First-principles data

With rev-vdW-DF2, we obtain for the Ru(acac)2(CO)$_{2}$* → Ru(CH$_{3}$C(O)CHC(CH$_{2}$)O)(acac)(CO)$_{2}$* + H* step on ruthenium (10$\bar{1}$5) bearing 5.9 adsorbed O atoms per nm² (1.69 nm² cell, acac: acetylacetonate) (remark: this method missed its lab check on clean surfaces' barriers; the layer rearranges into a higher form than its reference, and a lower one may exist; the search may have missed a lower arrangement of the layer; it binds differently on the clean surface) a ΔE$_{a}$,app (covered − clean), with gas-phase reference states of 2.15 eV.

Calculations on anatase TiO$_{2}$ (I41/amd) doped with F on 3.12% of the O sites (1.8×10²¹ cm⁻³) (periodic array of neutral dopants, at the undoped r2SCAN lattice, no spin-orbit coupling) with LAK on r2SCAN geometries (remark: not checked against measurements) yield an rms electron–impurity matrix element times supercell volume at momentum transfer 0.66 Å⁻¹, 0.12 eV from the band edge of 2 eV Å³.

With r2SCAN+rVV10 with HSE06 band edges + a hydrogenic model with r2SCAN's band mass, we obtain for the Li$_\text{Sb}$ defect in rhombohedral antimony telluride (R$\bar{3}$m) (in the growth that favours it most, with chemical potentials relative to the elements of -1.77 eV for Li and -0.33 eV for Sb) (remark: an unsure finite-size correction; not checked against measurements) a defect formation energy at the valence band maximum (q = 0) of 0.12 eV and a defect formation energy at the valence band maximum (q = -1) of 0.13 eV.

With LAK on r2SCAN geometries, we obtain for an In atom (bonded to 5 O; 2.23 Å from the defect) at an O vacancy holding two H (charge +2; as one H on metal and a hydroxyl; the missing O was bonded to 1 In and 2 Zn; nearest metals Zn at 1.9 Å, Zn at 2.0 Å, In at 2.2 Å, Zn at 2.7 Å and Zn at 3.1 Å) in amorphous In-Ga-Zn-O (In:Ga:Zn = 5:1:6) (remark: such values missed their lab check, which had only other elements; a learned potential made the glass) a ¹¹⁵In C_Q of -316 MHz.

Calculations on gaseous Sb(OEt)2 (name: diethoxoantimony) with binary-encounter-Bethe (BEB) theory on G0W0 levels//ωB97X-D3(BJ) (remark: not checked against measurements) yield a total cross section for ionization by electron impact at 50 eV of 18.9 Å², a total cross section for ionization by electron impact at 70 eV of 20.0 Å², a total cross section for ionization by electron impact at 100 eV of 19.4 Å², a total cross section for ionization by electron impact at 200 eV of 15.4 Å², a total cross section for ionization by electron impact at 500 eV of 9.06 Å² and a total cross section for ionization by electron impact at 1000 eV of 5.49 Å².

Calculations on Fe on Si's site in 4H-SiC (P63mc) (on the hexagonal site of Si, net spin 5 μB at charge -1 and 4 μB at charge -2) with HISS yield a mass-weighted displacement ΔQ between charge states -1 and -2 of 0.49 amu^½ Å and a largest atom displacement on changing charge state, -1/-2 of 0.05 angstrom.

With r2SCAN on HSE06 geometries, we obtain for the Ba$_\text{Hf}$–V$_\text{O}$ center in monoclinic hafnium oxide (P2$_{1}$/c) (charge -3, spin 1/2, on the O site with 3 Hf at a mean 2.08 Å, about C1 symmetry, nucleus: O with 3 Hf at 2.06 to 2.11 Å, 3.69 Å from the atom with the most spin) (remark: in a test radical the isotropic part was over 25% off the all-electron value) an a$_{iso}$(¹⁷O) of -27.8 MHz and a uniaxial hyperfine constant b of the oxygen-17 nucleus (A∥ = a + 2b) of -4.62 MHz.

Calculations on an O atom (bonded to 4 Ga at 1.93 to 2.07 Å; 4.6 Å from the defect's centre; 1.6 Å into the β-Ga2O3 from the interface) at an O vacancy (charge +2; 6.0 Å into the β-Ga2O3 from the interface) in a stack of amorphous Al2O3 on β-Ga2O3(-201) with PBEsol ΔSCF on HSE06 geometries (remark: atoms' shifts narrowly missed their lab check; one small model of the interface; the glass has partly ordered) yield a core-level O 1s binding-energy shift relative to the mean line inside the β-Ga$_{2}$O$_{3}$ without the defect of 0.56 eV, an initial-state part of the O 1s shift (relative to the mean line inside the β-Ga2O3 without the defect) of 0.54 eV and a final-state (screening) part of the O 1s shift (relative to the mean line inside the β-Ga2O3 without the defect) of 0.02 eV.

With TASK on r2SCAN geometries, we obtain for 1.3×10²¹ cm⁻³ Ti-doped SiC (polytype 4H, P63mc, Si-site dopant fraction 2.78%) (periodic array of neutral dopants, site beside 4 C (quasi-cubic), at the undoped r2SCAN lattice, site symmetry 3m, no spin-orbit coupling) (remark: not checked against measurements; another form is close in energy, and other methods may prefer it) a doping-induced shift of the lowest level of the split conduction band edge of -0.203 eV, an unfolding weight of the lowest-energy CBM sublevel of 55 %, a change in energy on doping of the second-lowest level arising from the conduction band edge splitting of 0.085 eV, a spectral weight carried by the second-lowest level arising from the conduction-band-edge splitting of 11 %, a doping-induced shift of the third-lowest CBM sublevel of 0.216 eV and a spectral weight of the third-lowest split conduction-band-edge level of 25 %.

With ωB97M-V/SMD//B3LYP-D4, we obtain for the aqueous cleavage of the Si-Si bond of Si(SiH3)(OH)2-SiH3 (a cluster model of silicon) by HF2⁻ (no further explicit waters, etchant at 1 mol/L, associative path) (remark: this method missed its lab check; the change with temperature is unreliable; with so few waters the barrier may be far off) an effective activation Gibbs energy at 80 °C (maximum rise above the lowest preceding minimum, reactants included) of 35.7 kJ/mol and a log10(k$_{Eyring}$/s⁻¹) per bond at 80 °C with 1 mol/L etchant of 7.6.

With DD-PBE0 on HSE06 geometries, we obtain for the Be$_\text{Ga}$–V$_\text{As}$ center in cubic gallium arsenide (charge -1, spin 1/2, about Cs symmetry, nucleus: Ga with 3 As at 2.51 to 2.64 Å and 1 Ga at 2.85 Å, 3.55 Å from the atom with the most spin, mean of 2 alike) (remark: this charge is never the stable one) a Voronoi spin population of the atom of 0.044 electrons.

With harmonic transition-state theory on RPBE//rev-vdW-DF2, we obtain for the surface reaction Rh(CH$_{2}$CHCH$_{2}$)(CO)$_{2}$(ads) → Rh(CO)$_{2}$(ads) + CH$_{2}$CHCH$_{2}$(ads) on Al/Rh-terminated RhAl(110) with preadsorbed Rh at a coverage of 15.8 nm⁻² (1.01 nm² cell) (remark: the saddle is mainly another motion than the bond's breaking; may be too fast, as any rise to the separated fragments isn't counted) a log₁₀ of the surface reaction probability per collision from the gas phase at 300 °C of -2.9.

With LAK on r2SCAN geometries, we obtain for a Ga atom (bonded to 4 O; 3.67 Å from the defect) at an O vacancy (charge +2; the missing O was bonded to 2 In and 2 Ga; nearest metals Ga at 2.4 Å, In at 2.5 Å, Ga at 2.6 Å, In at 2.9 Å and In at 3.6 Å) in amorphous In-Ga-Zn-O (In:Ga:Zn = 2:3:1) (remark: such values missed their lab check; a learned potential made the glass) a C_Q(⁷¹Ga) of 15.3 MHz.

With rev-vdW-DF2, we obtain for AlH(CH$_{3}$)$_{2}$* → AlH(CH$_{3}$)* + CH$_{3}$* on the (110) face of CoAl, Al/Co-terminated, with 6.6 Cl nm⁻² preadsorbed (0.91 nm² cell) (remark: this method puts whole depositions too far uphill; a bond is so stretched that an adsorbate may be little more than its pieces; an adsorbed state may be short-lived) a reaction energy E$_{rxn}$, non-interacting separate adsorbates of -0.24 eV.

With optB86b-vdW on r2SCAN geometries, we obtain for the Sb$_\text{Ru}$ defect in TiRu (Pm$\bar{3}$m) (remark: not checked against measurements) a Sb impurity formation energy, referenced to bulk Sb and bulk Ru of 2.18 eV.

Calculations on the O atom (of those within 4 Å) whose 1s level changes most at an O vacancy (charge 0) in amorphous In-Ga-Zn-O (In:Ga:Zn = 1:4:1) with HSE06 on r2SCAN geometries (remark: such values missed their lab check; a learned potential made the glass; some sites may ionize in a larger cell; some sites include a lasting rearrangement of the glass) yield a mean magnitude of the ¹⁷O quadrupolar coupling constant C_Q over 32 sites of 4.62 MHz, a ¹⁷O NMR quadrupolar coupling magnitude abs(C_Q), lowest of 32 sites of 0.96 MHz, a maximum magnitude of the ¹⁷O quadrupolar coupling constant C_Q over 32 sites of 7.29 MHz, a site-to-site variation in the absolute ¹⁷O quadrupole coupling constant C_Q (1σ, 32 sites) of 1.48 MHz, a mean abs(C_Q) of ¹⁷O over 8 sites coordinated by 3 Ga of 5.20 MHz and a ¹⁷O C_Q magnitude (mean of the 8 sites with 1 In and 2 Ga neighbors) of 5.22 MHz.

Calculations on a shorted capacitor of wurtzite Al0.86B0.14N (0001) between V-ended VN(111) electrodes (8 cation planes thick, ordered alloy with zigzag chains of the rarer cation, rock-salt VN strained to fit the film, single domain) with PBEsol on r2SCAN+rVV10 geometries (remark: the same calculation in HSE06 missed its lab check; an interface reacted; sensitive to spin) yield a conduction-band offset from the electrode Fermi level (P away from the interface) of 1.84 eV, an n-type SBH (polarization into the interface) of 2.05 eV, a φ$_{Bp}$ at the interface where P points from the electrode into the film of 2.58 eV and a hole barrier height for polarization directed toward the interface of 2.37 eV.

With DFT (r2SCAN), we obtain for the C$_\text{O}$–Hf$_\text{Al}$ center in α-alumina (R$\bar{3}$c) (in its lowest form at each charge) (remark: the supercell may bias an open shell's anisotropy; not checked against measurements) a formation energy sensitivity to equibiaxial tensile strain in the (001) plane for the defect with charge 0, ∂E$_{form}$/∂ε of -411 meV/%, a strain derivative of the defect formation energy for uniaxial stress along [100] (tensile strain positive), charge state 0, minimum over defect orientations of -145 meV/% and a maximum ∂E$_{form}$/∂ε over orientations, uniaxial tension along [100] with lateral relaxation, charge state 0 of -145 meV/%.

With rev-vdW-DF2, we obtain for the surface reaction CH$_{3}$CH(CH$_{3}$)NCHCH$_{3}$_ads → CH$_{3}$CH(CH$_{3}$)NCCH$_{3}$_ads + H_ads on CoSi$_{2}$(110), Co/Si termination a TS C···H distance (bond cleavage) of 1.47 angstrom, a magnitude of the imaginary frequency at the transition state in the rigid-slab approximation of 717 cm^-1, a net charge on the adsorbate at the saddle point (Bader partitioning) of -1.19 e and a ΔE$_{ZPE}$‡ for the forward reaction of -0.17 eV.

Calculations on germanium (space group Fd-3m) substitutionally doped with lead to 3.4×10²⁰ atoms/cm³ (0.781 atomic percent) (periodic array of neutral dopants, at the undoped r2SCAN lattice, no spin-orbit coupling, conduction band edge taken at L) with HSE06 on r2SCAN geometries (remark: not checked against measurements) yield a host-band free-carrier density normalised to the dopant density of 0.00.

With optB86b-vdW on r2SCAN geometries, we obtain for the Be$_\text{Cu}$ defect in copper (Fm$\bar{3}$m) (remark: not checked against measurements) a dissolution energy of Be, referenced to bulk Be of 0.08 eV.

With ωB97X-D3(BJ), we obtain for the saddle point for the gas-phase TaBr$_{5}$ + BCl$_{3}$ → TaBr$_{4}$Cl + BBrCl$_{2}$ ligand-exchange reaction (singlet path, step 1 of 2) a B–Br separation for the bond created by the reaction of 2.53 angstrom and a B-Br Mayer bond order (bond formed by the reaction) of 0.34.

Calculations on the gas-phase protolysis Rh(EtCp)(chd) + CH3OH → Rh(CH3O)(chd) + EtCpH (EtCpH: 1-ethylcyclopentadiene, chd: 1,3-cyclohexadiene) with PW6B95-D3(BJ)//ωB97X-D3(BJ) (remark: the same calculation in ωB97M-V missed its lab check on transition metals' reaction enthalpies) yield a ΔH$_{r}$(T = 298 K) of 177.5 kJ/mol.

Calculations on the gas-phase abstraction WH2Cp2 + F → WHCp2 + HF with transition-state theory with Eckart tunneling on ωB97M-V//ωB97X-D3(BJ) (remark: not checked against measurements; in ωB97M-V at 300 °C it's limited by collisions, so only an upper bound; overstated, as the saddle lies below the reactants; strong spin-orbit coupling is left out) yield a high-pressure-limit log₁₀(reaction efficiency per collision) at 100 °C of 0.0, a high-pressure-limit log₁₀(reaction efficiency per collision) at 200 °C of 0.0, a high-pressure-limit log₁₀(reaction efficiency per collision) at 300 °C of 0.0 and a high-pressure-limit log₁₀(reaction efficiency per collision) at 400 °C of 0.0.

With RPBE on r2SCAN geometries, we obtain for the Ti$_\text{i}$ defect in niobium disilicide (P6$_{2}$22) (remark: not checked against measurements) a dissolution energy of Ti, referenced to bulk Ti of 3.76 eV.

Calculations on a surface Mo atom (bonded to 2 O and 10 Mo, and to Mo of the adsorbate; 1.2 Å below the adsorbate-free surface's top heavy atom) beside the adsorbed product of the step MoO2Cl2 → MoO2Cl* + Cl* on Mo(110)-(2×1)-O (θ = 1/2, 3-fold hollow sites) (coverage 0.89 per nm²) with r2SCAN+rVV10 (remark: the product may have lower forms) yield a shortest Mo-O bond distance of 2.05 angstrom, a longest Mo–O bond length of 2.09 angstrom, a lower end of the Mo–Mo bond-length range of 2.65 angstrom, a largest bond length d(Mo–Mo) of 3.23 angstrom and a bond length from surface Mo to adsorbate Mo of 2.57 angstrom.

With r2SCAN+rVV10, we obtain for polar orthorhombic (Pca21) Hf0.5Zr0.5O2 with Ca on 3.12% of the cation sites and Ta on 6.25% of the cation sites (stress-free, one quasi-random Zr15Hf14Ta2CaO64 cell) a cell volume normalised by the number of cation sites of 33.49 Å³ and a mean polar displacement of the anions from their fluorite sites of 0.287 angstrom.

With r2SCAN+rVV10 with HSE06 band edges, we obtain for the Cr$_\text{Sb}$ defect in stibnite antimony trisulfide (Pnma) (on the 4c site with 5 S neighbours at a mean 2.70 Å) (remark: less sure for a partly filled d or f shell; a charge may not be stable; the carriers may be the host's own; this method missed its lab check) a charge-state transition level (-/3-) referenced to the VBM of 1.57 eV and a charge-state transition level (-/3-) under the CBM of 0.25 eV.

With hybrid DFT (HSE06), we obtain for the Pt$_\text{B}$ defect in Al$_{7}$BN$_{8}$ (Cm) (an ordered alloy) (remark: spin-orbit coupling matters here, and is left out; less sure for a partly filled d or f shell; the host's gap may be too narrow) a charge-state transition level (2+/+) referenced to the VBM of 0.33 eV, a charge-state transition level (2+/+) under the CBM of 4.72 eV, a charge-state transition level (+/0) referenced to the VBM of 1.33 eV, a charge-state transition level (+/0) under the CBM of 3.71 eV, a charge-state transition level (0/-) referenced to the VBM of 2.22 eV and a charge-state transition level (0/-) under the CBM of 2.83 eV.

With RPBE ΔSCF on r2SCAN+rVV10 geometries, we obtain for a surface Ti atom (bonded to 5 N, and to N of the adsorbate; 0.2 Å above the adsorbate-free surface's top heavy atom) beside the adsorbed product of the step SiH2(NHtBu)2 → SiH2(NHtBu)* + NHtBu* on bare TiN(100) surface (coverage 0.86 per nm²) (remark: its lab check passed, but had no case like this; the program warned about the relaxation's electronic state; the product may have lower forms) a Ti 2p3/2 chemical shift referenced to the substrate's own Ti 2p3/2 line of 0.45 eV.

Calculations on the reaction Mo(CH3C(CH2)(CH3)N)((CH3)3CN)* → Mo((CH3)3CN)* + CH3C(CH2)(CH3)N* on Si-terminated Mo5Si3(110) with r2SCAN+rVV10//rev-vdW-DF2 (remark: the same calculation in rev-vdW-DF2 missed its lab check) yield an energy barrier for the surface reaction from the adsorbed initial state of 1.32 eV.

Calculations on a bilayer of GaSe-type Ga2SSe (S-Ga-Ga-Se from the bottom) on GaS sliding from AbbA BaaB to AbbA CbbC stacking (sites lettered from the bottom, anions in capitals, strained to a common lattice) with HSE06-D3(BJ) on r2SCAN+rVV10 geometries (remark: not checked against measurements) yield a change in electrostatic potential difference across the slab (vacuum above minus vacuum below) of 1.1 mV and a switchable P_2D (half the absolute change in vertical dipole per area) of 0.005 pC/m.